DFT results

[HSE] orthorhombic GeHf₂O₈Ti in Cmmm, on the lattice of Hf2SnGeO8: calculated minimum direct band gap = 3.224 eV
[r²SCAN0] rhombohedral AcScF₆ (actinium scandium fluoride) in R3̄m, at 8 GPa: calculated minimum direct band gap = 10.31 eV
[HSE] SrCu2Te2 in I4/mmm, -2.4% uniaxial strain along [100]: calculated minimum direct band gap = 0.994 eV, energy difference ΔE with respect to the unstrained lattice = 4.049 meV atom⁻¹, uniaxial stress σ (positive in tension) = -2.210 GPa
[HSE] orthorhombic ordered ZnS₀.₇₅Se₀.₂₅ in Pmm2: calculated minimum direct band gap = 2.967 eV
[SOGGA11-X] hexagonal AsBe₂Li₂P in P6̄m2: calculated minimum direct band gap = 3.955 eV
[rVV10] monoclinic ClInS in P2₁/m (remark: doubtful: it relaxed to a cell whose proportions differ from the given one's by over 8%): calculated minimum direct band gap = 1.608 eV
[r²SCAN] rhombohedral ClCsI₆ in R3̄m: calculated minimum direct band gap = 1.462 eV
[DFT-LDA] orthorhombic Al₂B₂InN₅ in Imm2, +1.5% uniaxial strain along [001]: calculated minimum direct band gap = 2.240 eV
[HSE] orthorhombic BaSrHgAs₂ (barium strontium mercury arsenide) in Cmc2₁, on the lattice of BaSrHgP2: calculated minimum direct band gap = 0.788 eV
[HSE] tetragonal YSc₂Ga₂N₅ (yttrium scandium gallium nitride) in I4/mmm: calculated minimum direct band gap = 1.283 eV, m_h* (harmonic average over directions) = 0.351 m0
[HSE] orthorhombic KTlS₃ (potassium thallium sulfide) in Cmc2₁, +1.12% shear strain between [001] and [010]: calculated minimum direct band gap = 1.820 eV
[GGA-PBEsol] tetragonal NaAgGa₂S₄ (sodium silver gallium sulfide) in I4̄2m: calculated minimum direct band gap = 1.222 eV